SnCl3(OSiH3) → SnCl3 + SiH3O (gas phase)
functional: ωB97M-V//ωB97X-D3(BJ)
remark: not checked against measurements
bond cleavage energy at 0 K: 3.77 eV

gas-phase dissociation Si(nBu)Cl3 → SiCl3 + nBu
functional: ωB97M-V//ωB97X-D3(BJ)
remark: not checked against measurements
bond cleavage energy at 0 K: 3.98 eV

gas-phase dissociation SiH2(vinyl) → SiH2 + C2H3
functional: PBE0-D3(BJ)//ωB97X-D3(BJ)
remark: not checked against measurements
bond cleavage energy at 0 K: 3.35 eV

the gas-phase dissociation AgCl(N2) → AgCl + N2
functional: B2GP-PLYP-D3(BJ)//ωB97X-D3(BJ)
remark: not checked against measurements
bond cleavage energy at 0 K: 0.57 eV

the gas-phase dissociation IrCp(thf) → Ir(thf) + Cp, thf: tetrahydrofuran
functional: r²SCAN-D4//ωB97X-D3(BJ)
remark: not checked against measurements; includes a large, rough spin-orbit shift; a ground state's spin is unsure
bond cleavage energy at 0 K: 3.52 eV

gas-phase dissociation SiI(OMe)3 → Si(OMe)3 + I
functional: r²SCAN-D4//ωB97X-D3(BJ)
remark: not checked against measurements
bond cleavage energy at 0 K: 3.48 eV

gas-phase dissociation GeMe3(O2CH) → GeMe3 + O2CH
functional: PBE0-D3(BJ)//ωB97X-D3(BJ)
remark: not checked against measurements
bond cleavage energy at 0 K: 4.37 eV

cleavage of the GeFBr–Br bond in gas-phase GeFBr2
functional: r²SCAN-D4//ωB97X-D3(BJ)
remark: not checked against measurements
bond cleavage energy at 0 K: 1.56 eV

cleavage of the SiCl2Br–H bond in gas-phase SiHCl2Br
functional: CCSD(T)//ωB97X-D3(BJ)
remark: not checked against measurements
bond cleavage energy at 0 K: 3.88 eV

Sr + O dissociation channel of the isolated SrO molecule
functional: B2GP-PLYP-D3(BJ)//ωB97X-D3(BJ)
remark: not checked against measurements
bond cleavage energy at 0 K: 4.23 eV

gas-phase dissociation ZnMe(Me-amd) → ZnMe + Me-amd, Me-amd: N,N'-dimethylacetamidinato
functional: B2GP-PLYP-D3(BJ)//ωB97X-D3(BJ)
remark: not checked against measurements
bond cleavage energy at 0 K: 3.78 eV

Xe + F dissociation channel of the isolated XeF molecule
functional: CCSD(T)//ωB97X-D3(BJ)
remark: not checked against measurements
bond cleavage energy at 0 K: 0.12 eV